The point defect Li_Mg in MgZn3S4 (space group P-43m) was studied in DD-RSH-CAM, where its trap level Et − Ev (+/-) equals 0.96 eV and its trap depth Ec − Et (+/-) equals 3.41 eV.